We ran r2SCAN+D3(BJ)-ATM on an In dopant on a vanadium site (In<sub>V</sub>) in monazite-type lanthanum vanadate (1 out of 4) and found that its ΔE<sub>sub</sub> is 8.88 eV.